First-principles data

[r2SCAN+rVV10//rev-vdW-DF2] decomposition of SiH2I2* to SiH2I* + I* over silicon-terminated tetragonal MoSi2(112) with preadsorbed molybdenum (19.4 atoms/nm²), 1.24 nm² cell (remark: the same calculation in rev-vdW-DF2 missed its lab check on clean surfaces' barriers; the path may rise further; only an estimate, as no saddle converged; a reactant or product has no intact minimum; further bonds break past the saddle): transition-state energy relative to the gas-phase reactant = -1.65 eV
[r2SCAN+rVV10//rev-vdW-DF2] the reaction N2H4* → 2 NH2* on Mo(110) precovered with 1.1 C6H6 per nm², 1.75 nm² cell (remark: the same calculation in rev-vdW-DF2 missed its lab check on clean surfaces' barriers; any barrier to entering the layer is left out): transition-state energy relative to the gas-phase reactant = -1.10 eV
[optB88-vdW//rev-vdW-DF2] H2O* → OH* + H* on Cp-precovered Ru(10-15) (1.8 Cp/nm²), 1.69 nm² cell (remark: the same calculation in rev-vdW-DF2 missed its lab check on clean surfaces' barriers; any barrier to entering the layer is left out): transition-state energy relative to the gas-phase reactant = -0.03 eV
[r2SCAN+rVV10//rev-vdW-DF2] the reaction SiH3N(CH3)2* → SiH2N(CH3)2* + H* on Ni/Si-terminated NiSi(111) precovered with 3.5 N(CH3)2 per nm², 1.16 nm² cell (remark: the same calculation in rev-vdW-DF2 missed its lab check on clean surfaces' barriers; the barrier may be far too high, as the path may not begin at the reactant's lowest pose; getting through the layer probably has a higher barrier): transition-state energy relative to the gas-phase reactant = -0.19 eV
[r2SCAN+rVV10//rev-vdW-DF2] surface reaction Si2H6* → SiH3SiH2* + H* over PtSi(011), Si-terminated, axes b < a < c, with a preadsorbed F density of 5.1 per nm², 1.58 nm² cell (remark: the same calculation in rev-vdW-DF2 missed its lab check on clean surfaces' barriers; any barrier to entering the layer is left out): transition-state energy relative to the gas-phase reactant = -0.10 eV
[optB88-vdW//rev-vdW-DF2] N2H4* → 2 NH2* on CO-precovered Ir(111) (7.8 CO/nm²), 1.03 nm² cell (remark: the same calculation in rev-vdW-DF2 missed its lab check on clean surfaces' barriers; the layer rearranges into a higher form than its reference, and a lower one may exist; any barrier to entering the layer is left out; the saddle is mainly another motion than the bond's breaking): transition-state energy relative to the gas-phase reactant = -0.78 eV
[RPBE//rev-vdW-DF2] reaction Al(N(CH3)2)3* → Al(N(CH3)2)2* + N(CH3)2* on Al/Ni-terminated NiAl(110) precovered with 1.2 iPr-amd per nm², 1.64 nm² cell, iPr-amd: N,N'-diisopropylacetamidinate (remark: any barrier to entering the layer is left out): transition-state energy relative to the gas-phase reactant = 2.12 eV
[RPBE//rev-vdW-DF2] surface reaction WO2Cl2* → WO2Cl* + Cl* on silicon-terminated tetragonal WSi2(112) precovered with 4.0 N(CH3)2/nm², 1.24 nm² cell (remark: the saddle has no imaginary mode on a rigid slab; the surface itself rearranges; the layer rearranges into a higher form than its reference, and a lower one may exist; any barrier to entering the layer is left out): transition-state energy relative to the gas-phase reactant = 2.01 eV
[r2SCAN+rVV10//rev-vdW-DF2] reaction Co(Me-amd)2* → Co(CH3NC(CH3)NCH2)(Me-amd)* + H* on Co/Si-terminated CoSi(100) precovered with 10.2 H per nm², 1.56 nm² cell, Me-amd: N,N'-dimethylacetamidinate (remark: the same calculation in rev-vdW-DF2 missed its lab check on clean surfaces' barriers; the barrier may be far too high, as the path may not begin at the reactant's lowest pose; any barrier to entering the layer is left out; the slab's lower magnetic state isn't used; may be bound too weakly, as this method favours another spin): transition-state energy relative to the gas-phase reactant = -1.38 eV
[optB88-vdW//rev-vdW-DF2] reaction Co(CO)3(NO)* → Co(CO)3* + NO* on Al/Co-terminated CoAl(110) precovered with 4.4 CH3 per nm², 0.91 nm² cell (remark: the same calculation in rev-vdW-DF2 missed its lab check on clean surfaces' barriers; the barrier may be too high, as the path starts above the reactants' lowest state; the saddle has no imaginary mode on a rigid slab; the layer rearranges into a higher form than its reference, and a lower one may exist): transition-state energy relative to the gas-phase reactant = -1.90 eV
[optB88-vdW//rev-vdW-DF2] the reaction AlI3* → AlI2* + I* on Al-terminated Al3Ti(110) precovered with 17.9 Ti per nm², 1.4 nm² cell (remark: the same calculation in rev-vdW-DF2 missed its lab check on clean surfaces' barriers; the surface itself rearranges; the program warned about an electronic state; the saddle is mainly another motion than the bond's breaking; further bonds break past the saddle): transition-state energy relative to the gas-phase reactant = -4.38 eV
[RPBE//rev-vdW-DF2] dissociation of adsorbed Rh(CH2CHCH2)(CO)2 into adsorbed Rh(CH2CHCH)(CO)2 and H on CH3-precovered Al/Rh-terminated RhAl(110) (5.9 CH3/nm²), 1.01 nm² cell (remark: the barrier may be too high, as the path starts above the reactants' lowest state; the layer rearranges into a higher form than its reference, and a lower one may exist): transition-state energy relative to the gas-phase reactant = 2.04 eV, change in transition-state energy from the clean surface, with both energies relative to the gas = 2.16 eV
[RPBE//rev-vdW-DF2] H abstraction from NH3* forming NH2* and H* on Rh(211) functionalized with 1.7 acac per nm², 1.78 nm² cell, acac: acetylacetonate (remark: any barrier to entering the layer is left out): transition-state energy relative to the gas-phase reactant = 0.39 eV
[rev-vdW-DF2] decomposition of surface-bound SiH3Cl to surface-bound SiH3 and Cl on Si-terminated CoSi2(111) bearing an Cl precoverage of 9.9 per nm², 1.12 nm² cell (remark: this method missed its lab check on clean surfaces' barriers; the layer has a lower arrangement that the search missed; the saddle has no imaginary mode on a rigid slab; the layer rearranges into a higher form than its reference, and a lower one may exist; may include a further rebuilding of the surface; DFT didn't follow the whole path): transition-state energy relative to the gas-phase reactant = 3.31 eV
[r2SCAN+rVV10//rev-vdW-DF2] dissociation of adsorbed Si3H8 into adsorbed SiH3SiH2SiH2 and H on the Si-terminated C54-TiSi2(111) surface precovered with 1.7 C6H6/nm², 1.82 nm² cell (remark: the same calculation in rev-vdW-DF2 missed its lab check on clean surfaces' barriers; the saddle is mainly another motion than the bond's breaking): transition-state energy relative to the gas-phase reactant = -0.93 eV
[RPBE//rev-vdW-DF2] dissociation of NbCl5* into NbCl4* and Cl* on the Si-terminated NbSi2(10-12) surface precovered with 13.7 Si atoms/nm², 1.53 nm² cell (remark: the layer has a lower arrangement that the search missed; the surface itself rearranges): transition-state energy relative to the gas-phase reactant = -0.28 eV, change in transition-state energy from the clean surface, with both energies relative to the gas = 0.24 eV